Calculated properties

We ran r2SCAN+rVV10 on Gd2H2I3Cl [P3m1] and found that its minimum Gd–H interatomic distance is 2.29 Å, its minimum Gd–Cl interatomic distance is 2.83 Å, its minimum H–I interatomic distance is 3.11 Å and its minimum Gd–I interatomic distance is 3.13 Å.